Calculated properties

DFT-PBEsol run on SnVS4, freestanding sheet, strained +2% along both in-plane axes finished: density of electronic states g(E) within roughly 0.2 eV on either side of the Fermi level = 0.412 states/eV per atom, spin polarisation near the Fermi level = 56.57 %, maximum spin magnetic moment on a single atom = 0.621 μB, strain energy = 7.609 meV atom⁻¹, mean in-plane stress (σ_xx + σ_yy)/2 (negative in compression) = 1.657 N/m
DFT (LDA) run on Zr5C2N3 (space group R-3m, #166), under 8 GPa finished: density of electronic states g(E) within roughly 0.2 eV on either side of the Fermi level = 0.237 states/eV per atom
DFT (LDA) run on PdNbGe (space group P4/nmm, #129) finished: density of electronic states g(E) within roughly 0.2 eV on either side of the Fermi level = 0.666 states/eV per atom
PBE+rVV10L run on Zr2HfCN2 (space group P3m1, #156) finished: density of electronic states g(E) within roughly 0.2 eV on either side of the Fermi level = 0.301 states/eV per atom
DFT-PBE run on Cu (space group Fm-3m) finished: density of electronic states g(E) within roughly 0.2 eV on either side of the Fermi level = 0.307 states/eV per atom, mean magnitude of the group velocity on the Fermi surface = 10.79 10⁵ m/s, shear modulus (VRH average) = 52.60 GPa, Young's modulus E in the Hill approximation = 140.8 GPa, elastic constant C11 = 181.1 GPa, elastic constant C12 = 126.6 GPa [measured: shear modulus 45 GPa (fcc), Young's modulus 120 GPa (fcc), C11 168 GPa (fcc, single crystal), C12 121 GPa (fcc, single crystal, 298 K)]
vdW-DF-C09 run on PdCoNi6 (space group R-3m), at 20 GPa finished: density of electronic states g(E) within roughly 0.2 eV on either side of the Fermi level = 1.538 states/eV per atom, spin polarisation near the Fermi level = -54.43 %, maximum spin magnetic moment on a single atom = 1.768 μB
RPBE run on NbTaCN (space group P3m1, #156) finished: density of electronic states g(E) within roughly 0.2 eV on either side of the Fermi level = 0.516 states/eV per atom, mean magnitude of the group velocity on the Fermi surface = 3.760 10⁵ m/s
DFT-PBE run on tetragonal barium iron arsenide, biaxial ε_∥ = -2.25%, (110) plane (remark: doubtful) finished: density of electronic states g(E) within roughly 0.2 eV on either side of the Fermi level = 0.623 states/eV per atom, strain energy = 10.52 meV atom⁻¹, avg. in-plane stress (+ = tension) = -3.821 GPa
DFT-PBE run on Cu2LiP2 (space group I4/mmm, #139), [001] axis strained uniaxially by +2.4% finished: density of electronic states g(E) within roughly 0.2 eV on either side of the Fermi level = 0.195 states/eV per atom, strain energy = 3.973 meV atom⁻¹
SCAN run on AuScGe (space group P63mc, #186), biaxial ε_∥ = +2%, (11-20) plane (remark: doubtful: the average over energy may be far from the value at the Fermi level itself, and can even change the other way) finished: density of electronic states g(E) within roughly 0.2 eV on either side of the Fermi level = 0.359 states/eV per atom
DFT-PBEsol run on FeCo3Ni3Ge (space group P4mm), -2.4% uniaxial strain along [100] finished: density of electronic states g(E) within roughly 0.2 eV on either side of the Fermi level = 0.941 states/eV per atom, spin polarisation near the Fermi level = -35.53 %, maximum spin magnetic moment on a single atom = 2.497 μB, strain energy = 2.642 meV atom⁻¹, axial stress under uniaxial loading (tensile positive) = -3.272 GPa
DFT-PBEsol run on TiCsICl2 (space group P4/mmm, #123), uniaxial [100] strain of -2.25%, laterally clamped finished: density of electronic states g(E) within roughly 0.2 eV on either side of the Fermi level = 0.706 states/eV per atom, spin polarisation near the Fermi level = 99.97 %, maximum spin magnetic moment on a single atom = 1.547 μB, strain energy = 2.856 meV atom⁻¹, axial stress under uniaxial loading (tensile positive) = -1.407 GPa
DFT-PBE run on TcOsO6 (space group P4/mmm, #123), [001] axis strained uniaxially by +0.5% finished: density of electronic states g(E) within roughly 0.2 eV on either side of the Fermi level = 0.296 states/eV per atom
LAK run on ordered Hf0.5Ti0.5N (space group P4/mmm, #123), biaxial ε_∥ = +2%, (001) plane finished: density of electronic states g(E) within roughly 0.2 eV on either side of the Fermi level = 0.431 states/eV per atom, mean magnitude of the group velocity on the Fermi surface = 7.108 10⁵ m/s, avg. in-plane stress (+ = tension) = 10.78 GPa
DFT-PBEsol run on Ni3Al (trinickel aluminide) (space group Fm-3m, #225) (remark: doubtful) finished: density of electronic states g(E) within roughly 0.2 eV on either side of the Fermi level = 0.749 states/eV per atom
DFT-r2SCAN run on PdNb2Te6, sheet, +0.75% biaxial strain in its plane finished: density of electronic states g(E) within roughly 0.2 eV on either side of the Fermi level = 0.266 states/eV per atom, strain energy = 0.756 meV atom⁻¹, mean in-plane stress (σ_xx + σ_yy)/2 (negative in compression) = 0.485 N/m